Simulation summary

hexagonal zirconium niobium nitride (ZrNbN2) [#187] | MACE-MPA-0 (machine-learned potential) | formation enthalpy -1.41 eV/atom
tetragonal La2Y2Sc3AlO12 [#81] | GGA-PBEsol | formation enthalpy -3.49 eV/atom